DFT results

A (11-20) film of MgCd2HgTe4 (about 9 Å thick, with S for the outermost Te) was studied in HSEsol, where its conduction band minimum below the vacuum level equals 4.28 eV.